{"compound": "trigonal Te", "space_group": "P3121", "system": "interstitial Cl", "method": "HSE", "remark": "an unsure finite-size correction; a charge may not be stable; a lower state may be missing; spin-orbit coupling matters here, and is left out; this method missed its lab check", "transition level below conduction band (+1/-1) [eV]": 0.11}
{"compound": "interstitial O in amorphous In-Ga-Zn-O with an In:Ga:Zn atomic ratio of 1:4:1", "system": "site hosting a peroxo group at defect charge 0, one O having Ga neighbors at 1.92 and 1.95 Å, its partner Ga at 2.03 Å and Zn at 2.06 Å", "method": "r²SCAN", "remark": "a learned potential made the glass; not checked against measurements, and a related check on crystals missed; a single hole may be bound too weakly; one site in one model; includes a lasting rearrangement of the glass", "transition level below conduction band (0/-1) [eV]": 0.72, "transition level below conduction band (-1/-2) [eV]": 1.24, "transition level above valence band (-1/-2) [eV]": 0.65}
{"compound": "molecule of O2 occupying an interstice in an amorphous oxide of Ga and Zn in the atomic ratio 2:1", "system": "at the edge of a void, where it stays an S = 1 O2 molecule at net charge 0, neither O attached to a metal atom", "method": "HISS", "remark": "a learned potential made the glass; not checked against measurements, and a related check on crystals missed; one site in one model", "transition level below conduction band (0/-2) [eV]": 1.46, "transition level below conduction band (0/-1) [eV]": 1.37, "transition level below conduction band (-1/-2) [eV]": 1.55}
{"compound": "interstitial O in amorphous In-Ga-Zn-O with an In:Ga:Zn atomic ratio of 5:1:6", "system": "mean across sites", "method": "HSE06 (relaxed in HSE06)", "remark": "a learned potential made the glass; not checked against measurements, and a related check on crystals missed", "transition level below conduction band (0/-1) [eV]": 0.26}
{"compound": "an O vacancy in amorphous InGaZnO4 of low density (5.24 g/cm³)", "system": "168-atom sample no. 2", "method": "HSE06 (relaxed in HSE06)", "remark": "a learned potential made the glass; not checked against measurements; the RPA puts such levels lower in energy", "transition level below conduction band (+2/0, between each charge's most stable site) [eV]": 0.12}
{"compound": "interstitial oxygen in amorphous indium zinc oxide (In:Zn = 2:1)", "system": "at a site where it rests at charge 0 as a peroxide ion, with O bonded to In at 2.16 Å, In at 2.36 Å, In at 2.43 Å, In at 2.57 Å, and O bonded to In at 2.20 Å, In at 2.31 Å", "method": "r²SCAN", "remark": "a learned potential made the glass; not checked against measurements, and a related check on crystals missed; the RPA puts such levels lower in energy; one site in one model; includes a lasting rearrangement of the glass", "transition level below conduction band (0/-2) [eV]": 0.52}
{"compound": "interstitial O in amorphous In-Ga-Zn-O with an In:Ga:Zn atomic ratio of 3:2:1", "system": "site in which it sits as a peroxide ion with charge 0, the two O atoms having In neighbours at 2.11, 2.34, 2.56 Å and at 2.17, 2.26, 2.31 Å respectively", "method": "HSE", "remark": "a learned potential made the glass; not checked against measurements, and a related check on crystals missed; a single hole may be bound too weakly; one site in one model; a lower form exists; includes a lasting rearrangement of the glass", "transition level below conduction band (-1/-2) [eV]": 1.18, "transition level above valence band (-1/-2) [eV]": 1.32}
{"compound": "orthorhombic Si2CN4 (silicon carbodiimide nitride)", "space_group": "Aea2, No. 41", "system": "B_{i} defect", "method": "DD-RSH-CAM", "remark": "a lower state may be missing; a charge may not be stable; this method missed its lab check", "transition level below conduction band (+1/0) [eV]": 3.20, "transition level below conduction band (0/-1) [eV]": 3.19, "transition level below conduction band (-1/-2) [eV]": 1.67}